DFT results

fergusonite LuTaO4 [C2/c], point defect Re_Lu, with 25% rhenium | DFT-PBEsol | net spin magnetic moment per cell: 2 Bohr magnetons
GaAlS3 [R32], point defect P_S (site 1 of 2), 1 out of 24 | revTPSS | net spin magnetic moment per cell: 1 Bohr magnetons | maximum spin magnetic moment on a single atom: 0.263 Bohr magnetons
orthorhombic perovskite ScAlO3, point defect C_O (site 1 of 2), with 8.33% carbon | DFT-PBEsol | net spin magnetic moment per cell: 2 Bohr magnetons
CoAl11 [P-3m1], Pt substituting for Co, 1 in 4 | DFT-PBEsol (remark: doubtful) | net spin magnetic moment per cell: 1.453 Bohr magnetons
CaSnO3 [Pnma], P substituting for O (next to 2 Ca and 2 Sn), 1 in 24 | MS1 | net spin magnetic moment per cell: 1 Bohr magnetons | maximum spin magnetic moment on a single atom: 0.351 Bohr magnetons
Ba2AlTaO6 [Fm-3m], W substituting for Ta, 1 in 4 | TASK | net spin magnetic moment per cell: 0.997 Bohr magnetons | maximum spin magnetic moment on a single atom: 0.853 Bohr magnetons
Co2NiAg [I4/mmm], Li substituting for Ag, 1 in 9 | DFT-r2SCAN (remark: doubtful) | net spin magnetic moment per cell: 39.9 Bohr magnetons
zinc-blende BP [F$\bar{4}$3m, no. 216], Cu atom occupying a B lattice site, 6.25% Cu | DSH (remark: doubtful) | net spin magnetic moment per cell: 0.250 Bohr magnetons | maximum spin magnetic moment on a single atom: 0.033 Bohr magnetons
Sr2CrTaO6 [I4/m], point defect In_Sr, 1 out of 8 | AK13 (remark: not the ground state) | net spin magnetic moment per cell: 13 Bohr magnetons | maximum spin magnetic moment on a single atom: 2.859 Bohr magnetons
ZnTe, vanadium dopant on a zinc site, with 12.5% vanadium | DFT-PBEsol | net spin magnetic moment per cell: 3 Bohr magnetons | maximum spin magnetic moment on a single atom: 2.481 Bohr magnetons
InGaSSe [C2/m], point defect Pb_Ga, 1 out of 6 | r²SCAN+rVV10 | net spin magnetic moment per cell: 1 Bohr magnetons | maximum spin magnetic moment on a single atom: 0.189 Bohr magnetons
NiTeO2 [R-3m], point defect V_O^0, 32-atom simulation cell | HISS | net spin magnetic moment per cell: 1.379 Bohr magnetons | maximum spin magnetic moment on a single atom: 1.760 Bohr magnetons
SeO2 [P212121], point defect Cl_O (1-fold site), 1 out of 16 | r²SCAN+rVV10 | net spin magnetic moment per cell: 1 Bohr magnetons | maximum spin magnetic moment on a single atom: 0.223 Bohr magnetons
K8BC7 [P2], far pair | WC | net spin magnetic moment per cell: 2 Bohr magnetons | maximum spin magnetic moment on a single atom: 0.535 Bohr magnetons
LaVO4 [P21/c], Hf substituting for V, 1 in 4 | GAM | net spin magnetic moment per cell: 0.999 Bohr magnetons | maximum spin magnetic moment on a single atom: 0.504 Bohr magnetons
Rb4AuBr3 [Cmmm], point defect V_Br^0 (site 2 of 2), 32-atom simulation cell | r²SCAN+D3(BJ)-ATM | net spin magnetic moment per cell: 1 Bohr magnetons | maximum spin magnetic moment on a single atom: 0.020 Bohr magnetons
In2AlP2As [P3m1], point defect Cd_In (site 1 of 4), 1 out of 16 | optB88-vdW (remark: doubtful) | net spin magnetic moment per cell: 0.461 Bohr magnetons | maximum spin magnetic moment on a single atom: 0.047 Bohr magnetons
In2AlPAs2 [P3m1], Ge substituting for Al (next to 1 As and 3 P), 1 in 8 | B3LYP (remark: doubtful) | net spin magnetic moment per cell: 0.000 Bohr magnetons | maximum spin magnetic moment on a single atom: 0.000 Bohr magnetons
MoSCl3 [P-1], point defect As_S, 1 out of 8 | r²SCAN+D3(BJ) | net spin magnetic moment per cell: 7 Bohr magnetons | maximum spin magnetic moment on a single atom: 0.768 Bohr magnetons
VGeO4 [I-4], neutral V interstitial, 30-atom cell | HLE16 | net spin magnetic moment per cell: 9.999 Bohr magnetons | maximum spin magnetic moment on a single atom: 2.844 Bohr magnetons
wurtzite MgTe, point defect Ti_Mg, 1 out of 24 | DFT-r2SCAN | net spin magnetic moment per cell: 2 Bohr magnetons | maximum spin magnetic moment on a single atom: 1.713 Bohr magnetons
Sc2VAlO6 [R3], point defect Zr_V, 1 out of 4 | PBEsol+U | net spin magnetic moment per cell: 7 Bohr magnetons | maximum spin magnetic moment on a single atom: 2.089 Bohr magnetons
CsK2Br3 [P-3m1], point defect S_Br (next to 6 K), 1 out of 12 | DFT-r2SCAN | net spin magnetic moment per cell: 1 Bohr magnetons | maximum spin magnetic moment on a single atom: 0.866 Bohr magnetons
CoB2SnO6 [R-3], P substituting for O, 1 in 18 | r²SCAN+rVV10 | net spin magnetic moment per cell: 10 Bohr magnetons | maximum spin magnetic moment on a single atom: 2.687 Bohr magnetons